Simulation summary

Formula	Symmetry	System	Method	Remark	Result
Ni6 Rh1 Zr2	C2/m, No. 12	(0 0 1) surface plane, 18.0 Å film	r²SCAN	-	D(E) averaged from about 0.2 eV below to about 0.2 eV above E_F 1.044 states/eV per atom
6R-calcium disilicide	R-3m, No. 166	(11-20) surface plane, 3.9 Å film	r²SCAN	-	D(E) averaged from about 0.2 eV below to about 0.2 eV above E_F 0.461 states/eV per atom
lutetium dodecaboride (LuB12)	Fm-3m, No. 225	(0 0 1) surface plane, 7.4 Å film	PBEsol	-	D(E) averaged from about 0.2 eV below to about 0.2 eV above E_F 0.255 states/eV per atom
Ag5 Ca1 La4	P4/mmm, No. 123	(1 1 0) surface plane, 5.2 Å film	r²SCAN	doubtful	D(E) averaged from about 0.2 eV below to about 0.2 eV above E_F 1.200 states/eV per atom
Ag4 Ga5 Zn2	C2/m, No. 12	(0 0 1) surface plane, 12.6 Å film	r²SCAN	-	D(E) averaged from about 0.2 eV below to about 0.2 eV above E_F 0.287 states/eV per atom
Pd1 Rh5	P4/mmm, No. 123	(1 0 1) surface plane, 10.4 Å film	PBEsol	-	D(E) averaged from about 0.2 eV below to about 0.2 eV above E_F 1.545 states/eV per atom
Ca1 Ga1 In1 Pd2	-	slab cut parallel to the (100) plane, about 9 Å thick (on the ordered crystal's own axes), with Al for the outermost Ga	r²SCAN	-	D(E) averaged from about 0.2 eV below to about 0.2 eV above E_F 0.475 states/eV per atom
Ir2 Zn1 Zr1	Fm-3m, No. 225	(1 1 0) surface plane, 4.4 Å film	r²SCAN	-	D(E) averaged from about 0.2 eV below to about 0.2 eV above E_F 0.548 states/eV per atom
Nb5V	C2/m	-	HISS+SOC	-	D(E) averaged from about 0.2 eV below to about 0.2 eV above E_F 1.252 states/eV per atom
Cu1 In1 Sc1	P-62m, No. 189	(10-10) surface plane, 19.0 Å film	PBEsol	doubtful	D(E) averaged from about 0.2 eV below to about 0.2 eV above E_F 0.519 states/eV per atom
YSc2Al	P4mm	(110) surface, 11.7 Å film	LDA	-	D(E) averaged from about 0.2 eV below to about 0.2 eV above E_F 1.458 states/eV per atom
As1 C1 Cr3	Cmcm, No. 63	(1 1 0) surface plane, 11.2 Å film	r²SCAN	not the ground state; doubtful	D(E) averaged from about 0.2 eV below to about 0.2 eV above E_F 0.495 states/eV per atom; spin polarisation near the Fermi level 12.86 %; largest local magnetic moment (spin contribution) 3.050 μ_B
Ti2Ta	-	(10-11) film, about 9 Å thick, with Sc for the outermost Ti	SOGGA	-	D(E) averaged from about 0.2 eV below to about 0.2 eV above E_F 1.458 states/eV per atom
Cu2 Pt3	P-3m1, No. 164	-	LDA	-	D(E) averaged from about 0.2 eV below to about 0.2 eV above E_F 0.820 states/eV per atom
ThAu2Si2	I4/mmm	-	LDA	-	D(E) averaged from about 0.2 eV below to about 0.2 eV above E_F 0.320 states/eV per atom
Ir2 Sc4 Si1	R-3m, No. 166	(10-11) surface plane, 15.4 Å film	v2-sregTM	-	D(E) averaged from about 0.2 eV below to about 0.2 eV above E_F 0.643 states/eV per atom
Au1 Ca2 Pt1	P21/m, No. 11	(0 1 0) surface plane, 4.4 Å film	r2SCAN+SOC	-	D(E) averaged from about 0.2 eV below to about 0.2 eV above E_F 0.505 states/eV per atom
Ir3 Pt1	I4/mmm, No. 139	(1 0 0) surface plane, 7.7 Å film	LDA	-	D(E) averaged from about 0.2 eV below to about 0.2 eV above E_F 1.416 states/eV per atom
Au2InSn	-	(11-20) film, about 8 Å thick (on the ordered crystal's own axes), with Bi for the outermost In	HSE03	-	D(E) averaged from about 0.2 eV below to about 0.2 eV above E_F 0.380 states/eV per atom
TiCoNiZn	F-43m	(110) surface, 8.1 Å film	HSE06	-	D(E) averaged from about 0.2 eV below to about 0.2 eV above E_F 0.450 states/eV per atom
Ca2 Cu1 Mg2	-	slab cut parallel to the (11-20) plane, about 8 Å thick (on the ordered crystal's own axes), with Ba for the outermost Ca	HSE06	doubtful	D(E) averaged from about 0.2 eV below to about 0.2 eV above E_F 0.675 states/eV per atom
indium bismuthide (InBi)	P4/nmm, No. 129	(1 0 0) surface plane, 9.8 Å film	PBEsol	doubtful	D(E) averaged from about 0.2 eV below to about 0.2 eV above E_F 0.395 states/eV per atom
Mo2 Pd3	-	slab cut parallel to the (001) plane, about 10 Å thick ({100} on the underlying cubic axes), with Pt for the outermost Pd	vdW-DF3-opt1	-	D(E) averaged from about 0.2 eV below to about 0.2 eV above E_F 1.026 states/eV per atom
Fe2 Mg1	P63/mmc, No. 194	(10-10) surface plane, 4.1 Å film	HSE12	-	D(E) averaged from about 0.2 eV below to about 0.2 eV above E_F 0.205 states/eV per atom; spin polarisation near the Fermi level 7.84 %; largest local magnetic moment (spin contribution) 3.222 μ_B